Simulation summary

dissociation of adsorbed SiCl4 into adsorbed SiCl3 and adsorbed Cl on the Si-terminated (111) surface of CoSi2 precovered with 3.4 ethylcyclopentadienyl (EtCp) per nm², simulation cell of 1.49 nm² in the surface plane / harmonic transition-state theory on RPBE//rev-vdW-DF2 (remark: the layer has a lower arrangement that the search missed; the barrier may be too low, as DFT didn't follow the whole path; may be too fast, as any rise to the separated fragments isn't counted) / log10 of the probability of reaction per impinging gas molecule at 300 °C, provided the layer does not block it: -27.3
Ti_1 on clean MgO(100) / DFT-PBEsol (remark: the same calculation in r2SCAN+rVV10 missed its lab check on barriers) / lowest hopping diffusion barrier: 0.710 eV
amorphous mixed oxide of indium, gallium and zinc in the atomic proportions 1:4:1, O atom (bonded to 3 In; 3.41 Å from the defect) at interstitial H (charge +1; as a hydroxyl; nearest metals Zn at 2.4 Å, Ga at 2.5 Å, Ga at 2.5 Å, In at 2.7 Å and In at 2.8 Å) / HSE06 on r2SCAN geometries (remark: such values missed their lab check; a learned potential made the glass) / C_Q (e²qQ/h) of ¹⁷O: 4.51 MHz
B1-phase Al0.67Sc0.33N with Ca occupying 4.17% and Hf occupying 4.17% of cation sites, fully relaxed Al28Sc16Hf2Ca2N48 supercell, one special quasi-random structure / DFT (LDA) (remark: the same calculation in HSE06 missed its lab check) / calculated band gap E_g (counting any defect levels): 0.83 eV
IrSi (space group Pnma), structure type MnP, b < a < c, shear plane (101), shear direction [010], all other σ_ij = 0 / DFT (r2SCAN) (remark: past the first instability in r2SCAN) / shear force per unit deformed area at 17.5% shear strain: 11.3 GPa / shear force per unit deformed area at 21% shear strain: 11.0 GPa
cubic Y2O3 (space group Ia-3), Al–Zr complex (Al_Y–Zr_Y), charge 0, spin 1/2, on the Y site with 6 O at a mean 2.28 Å and the Y site with 6 O at a mean 2.28 Å, about C1 symmetry, nucleus: Y with 6 O at 2.24 to 2.42 Å, with the most spin / DD-PBE0 on HSE06 geometries (remark: hardly checked against measurements for such a metal; the orbital term is left out, and may be large; the isotropic part lacks core polarization) / isotropic hyperfine constant a of yttrium-89: -50.4 MHz / axial component b of the ⁸⁹Y hyperfine tensor (where A∥ = a + 2b): -4.41 MHz
MoBr4···SiH2Cl2 precursor complex on the gas-phase silylation pathway to Mo(SiHCl2)Br3 + HBr, triplet spin state / PW6B95-D3(BJ)//ωB97X-D3(BJ) (remark: not checked against measurements) / relative enthalpy at 298 K (vs. separated reactants): -13.9 kJ/mol
protonolysis reaction MoBr4(g) + HCl(g) → MoBr3Cl(g) + HBr(g) / PW6B95-D3(BJ)//ωB97X-D3(BJ) (remark: the same calculation in ωB97M-V missed its lab check on activation energies; part of the path wasn't followed, so the barrier may be higher) / activation enthalpy at 298 K relative to the separated reactants on the triplet surface: 57.5 kJ/mol
ordered Hf0.5Zr0.5O2 (space group Pc), Ga–Ti complex (Ga_Hf–Ti_Hf), polar orthorhombic phase, Hf and Zr in alternate (001) planes, charge 0, spin 1/2, about C1 symmetry, nucleus: Hf with 7 O at 2.10 to 2.28 Å, 3.5 Å from the atom with the most spin / r2SCAN on HSE06 geometries (remark: a lower, rearranged state exists) / net spin within the atom's Voronoi cell: -0.004 electrons
zinc-blende GaP (space group F-43m), Cd–S complex (Cd_Ga–S_P), lowest-energy structure taken separately for each charge / DFT (r2SCAN) (remark: not checked against measurements) / relaxation volume ΔV_rel of the 0 charge state: 9.5 Å^3 / dE_f/dε for biaxial strain in the (001) plane, tension positive, q = 0: -59 meV/% / strain sensitivity of the defect formation energy under [110] uniaxial tensile stress, signed minimum over orientations (q = 0): -33 meV/% / highest slope of formation energy vs. tensile strain among defect orientations, uniaxial stress along [110], charge 0: -26 meV/%
Ti5Si3(0001) slab with one Ge atom substituted at the Ti site 5.1 Å below its Si/Ti-terminated surface, germanium relaxes away from the ideal site / rev-vdW-DF2 / height h of Ge above the top atoms of the bare surface: -4.25 Å / off-site displacement of Ge: 1.47 Å / Ge–Ti NN distance: 2.53 Å / Ge–Si NN distance: 2.66 Å / Bader charge on Ge: -0.88 e / max. host atom displacement: 0.38 Å
O-covered Cu(100) surface, O at a coverage of 5.1 × 10¹⁸ atoms m⁻² / RPBE on rescaled rev-vdW-DF2 geometries (remark: the same calculation in rev-vdW-DF2 missed its lab check on pure metals) / mean adsorption energy per O atom, O taken from gaseous H2O minus H2, negative if exothermic: 0.77 eV